Calculated properties

Crystal, Space group, System, Functional, Remark, Surface energy [J/m2]
SnGeO4, P-421m, "(100) surface, 4.6 Å film", LDA, doubtful: it includes the strain energy of another functional's geometry, 1.3
(100)-oriented MnCoB2 surface, #31, thickness t = 9.1 Å, SevenNet-l3i5 (machine-learned potential), -, 2.6